Formula & Symmetry & Method & Remark & Result \\
\hline
H2K2SSe & Pm & SevenNet-l3i5 (machine-learned potential) & - & Hill-averaged shear modulus GH 6.59 GPa; Young's modulus (Voigt–Reuss–Hill average) 17.07 GPa; Poisson's ratio (Voigt–Reuss–Hill average) 0.295; longitudinal acoustic velocity (polycrystalline average) 3.283 km s⁻¹; vt (polycrystal) 1.771 km s⁻¹; Debye temperature from elastic constants 200.8 K \\
S5Ta2 & C2/c & SevenNet-l3i5+D3(BJ) (machine-learned potential) & - & Hill-averaged shear modulus GH 29.88 GPa; Young's modulus (Voigt–Reuss–Hill average) 77.38 GPa; Poisson's ratio (Voigt–Reuss–Hill average) 0.295; longitudinal acoustic velocity (polycrystalline average) 4.098 km s⁻¹; vt (polycrystal) 2.210 km s⁻¹; Debye temperature from elastic constants 269.4 K \\
Ag3Al2Cd3 & P-62m & PET-OMAD-S (machine-learned potential) & - & Hill-averaged shear modulus GH 17.33 GPa; Young's modulus (Voigt–Reuss–Hill average) 48.26 GPa; C11 100.6 GPa; C12 58.31 GPa; C13 57.59 GPa; C33 125.0 GPa \\
Fe3V & Pm-3m & SevenNet-0 (machine-learned potential) & - & Hill-averaged shear modulus GH 54.04 GPa; Young's modulus (Voigt–Reuss–Hill average) 146.0 GPa; C11 184.4 GPa; C12 152.6 GPa; C44 114.8 GPa; Poisson's ratio (Voigt–Reuss–Hill average) 0.351 \\
CoNbSi & F-43m & PET-OMAD-S (machine-learned potential) & - & Hill-averaged shear modulus GH 107.7 GPa; Young's modulus (Voigt–Reuss–Hill average) 274.6 GPa; C11 359.1 GPa; C12 124.7 GPa; C44 101.8 GPa; Poisson's ratio (Voigt–Reuss–Hill average) 0.274 \\
Na2H6GeO6 & R-3 & SevenNet-l3i5 (machine-learned potential) & doubtful: it relaxed to a cell whose proportions differ from the given one's by over 8% & Hill-averaged shear modulus GH 11.40 GPa; Young's modulus (Voigt–Reuss–Hill average) 30.22 GPa; C11 64.02 GPa; C12 20.04 GPa; C13 30.40 GPa; C33 25.76 GPa \\
Ir6MoV & Fm-3m & PET-OMAD-S (machine-learned potential) & - & Hill-averaged shear modulus GH 218.4 GPa; Young's modulus (Voigt–Reuss–Hill average) 539.9 GPa; max. Γ phonon freq. (computed cell) 201.4 1/cm; mixing enthalpy with respect to Pm-3m VIr3 and Pm-3m MoIr3 -4.272 meV atom⁻¹; Poisson's ratio (Voigt–Reuss–Hill average) 0.236; longitudinal acoustic velocity (polycrystalline average) 5.715 km s⁻¹ \\
Co2CuTa2V & C2/m & MACE-MPA-0 (machine-learned potential) & - & Hill-averaged shear modulus GH 77.89 GPa; Young's modulus (Voigt–Reuss–Hill average) 205.8 GPa; Poisson's ratio (Voigt–Reuss–Hill average) 0.321; longitudinal acoustic velocity (polycrystalline average) 4.944 km s⁻¹; vt (polycrystal) 2.537 km s⁻¹; Debye temperature from elastic constants 354.5 K \\
B2Bi7Ga2In3 & R3m & PET-OMAD-S (machine-learned potential) & - & Hill-averaged shear modulus GH 14.38 GPa; Young's modulus (Voigt–Reuss–Hill average) 38.78 GPa; C11 56.75 GPa; C12 30.37 GPa; C13 32.54 GPa; C33 85.44 GPa \\
As2HfIr2Zr & P-4m2 & BEEF-vdW & - & Hill-averaged shear modulus GH 56.45 GPa; Young's modulus (Voigt–Reuss–Hill average) 150.8 GPa; C11 233.3 GPa; C12 102.8 GPa; C13 122.8 GPa; C33 213.8 GPa \\
Ag2F2Pb2SeTe & P4mm & PET-MAD-S 1.6 (machine-learned potential) & - & Hill-averaged shear modulus GH 14.49 GPa; Young's modulus (Voigt–Reuss–Hill average) 39.95 GPa; C11 89.07 GPa; C12 42.24 GPa; C13 44.41 GPa; C33 62.68 GPa \\
AgHgLiS4Si & I-4 & Hartree-Fock+SOC & - & Hill-averaged shear modulus GH 20.88 GPa; Young's modulus (Voigt–Reuss–Hill average) 54.20 GPa; C11 71.36 GPa; C12 43.10 GPa; C13 30.87 GPa \\
CdPtRhZn & Pmmm & PET-MAD-S 1.6 (machine-learned potential) & - & Hill-averaged shear modulus GH 55.30 GPa; Young's modulus (Voigt–Reuss–Hill average) 148.8 GPa; Poisson's ratio (Voigt–Reuss–Hill average) 0.345; longitudinal acoustic velocity (polycrystalline average) 4.255 km s⁻¹; vt (polycrystal) 2.067 km s⁻¹; Debye temperature from elastic constants 278.8 K \\
Au2BaInZn & I-4m2 & MACE-MPA-0 (machine-learned potential) & - & Hill-averaged shear modulus GH 15.56 GPa; Young's modulus (Voigt–Reuss–Hill average) 42.14 GPa; C11 63.30 GPa; C12 34.19 GPa; C13 43.77 GPa; C33 67.51 GPa \\
AgCaF6Y & P3 & r2SCAN meta-GGA & - & Hill-averaged shear modulus GH 40.01 GPa; Young's modulus (Voigt–Reuss–Hill average) 105.4 GPa; C11 141.9 GPa; C12 73.30 GPa; C13 66.88 GPa \\
Cu3Ti5 & Im-3m & PET-OMAD-S (machine-learned potential) & - & Hill-averaged shear modulus GH 26.40 GPa; Young's modulus (Voigt–Reuss–Hill average) 73.79 GPa; C11 132.8 GPa; C12 113.6 GPa; C44 50.53 GPa; Poisson's ratio (Voigt–Reuss–Hill average) 0.398 \\
FePtRhV & Pmmm & PET-OMat-S (machine-learned potential) & - & Hill-averaged shear modulus GH 112.5 GPa; Young's modulus (Voigt–Reuss–Hill average) 262.5 GPa; Poisson's ratio (Voigt–Reuss–Hill average) 0.167; longitudinal acoustic velocity (polycrystalline average) 4.762 km s⁻¹; vt (polycrystal) 3.011 km s⁻¹; Debye temperature from elastic constants 413.8 K \\
AuIn2Ni2 & P3m1 & PET-OMat-S (machine-learned potential) & - & Hill-averaged shear modulus GH 32.73 GPa; Young's modulus (Voigt–Reuss–Hill average) 88.95 GPa; C11 146.4 GPa; C12 97.09 GPa; C13 64.69 GPa; C33 200.0 GPa \\
Cd2MgO5Zn2 & Imm2 & PET-OMat-S (machine-learned potential) & - & Hill-averaged shear modulus GH 32.54 GPa; Young's modulus (Voigt–Reuss–Hill average) 88.78 GPa; Poisson's ratio (Voigt–Reuss–Hill average) 0.364; longitudinal acoustic velocity (polycrystalline average) 5.294 km s⁻¹; vt (polycrystal) 2.448 km s⁻¹; Debye temperature from elastic constants 340.1 K \\
IrPdSi & F-43m & PET-OMAD-S (machine-learned potential) & - & Hill-averaged shear modulus GH 79.85 GPa; Young's modulus (Voigt–Reuss–Hill average) 213.7 GPa; C11 397.3 GPa; C12 131.4 GPa; C44 56.03 GPa; Poisson's ratio (Voigt–Reuss–Hill average) 0.338 \\
Cu4LiNa3S4 & C2/m & PET-OMat-S+D3(BJ) (machine-learned potential) & - & Hill-averaged shear modulus GH 31.66 GPa; Young's modulus (Voigt–Reuss–Hill average) 79.61 GPa; max. Γ phonon freq. (computed cell) 362.2 1/cm; mixing enthalpy with respect to P63/mmc NaCuS and P63/mmc LiCuS 9.523 meV atom⁻¹; Poisson's ratio (Voigt–Reuss–Hill average) 0.257; longitudinal acoustic velocity (polycrystalline average) 4.938 km s⁻¹ \\
Al3Ca2Ge4Sn & Cm & PET-MAD-S 1.6 (machine-learned potential) & - & Hill-averaged shear modulus GH 26.97 GPa; Young's modulus (Voigt–Reuss–Hill average) 69.35 GPa; max. Γ phonon freq. (computed cell) 316.5 1/cm; Poisson's ratio (Voigt–Reuss–Hill average) 0.286; longitudinal acoustic velocity (polycrystalline average) 4.647 km s⁻¹; vt (polycrystal) 2.545 km s⁻¹ \\
Ga3InP2Sb2 & P-4m2 & PET-OMAD-S (machine-learned potential) & - & Hill-averaged shear modulus GH 24.96 GPa; Young's modulus (Voigt–Reuss–Hill average) 65.69 GPa; C11 96.51 GPa; C12 34.50 GPa; C13 46.48 GPa; C33 86.53 GPa \\
Ce2Fe3CoP4 & C222 & DFT (PBEsol) & - & Hill-averaged shear modulus GH 81.88 GPa; Young's modulus (Voigt–Reuss–Hill average) 202.5 GPa; max. Γ phonon freq. (computed cell) 434.6 1/cm; Poisson's ratio (Voigt–Reuss–Hill average) 0.236; longitudinal acoustic velocity (polycrystalline average) 5.693 km s⁻¹; vt (polycrystal) 3.344 km s⁻¹ \\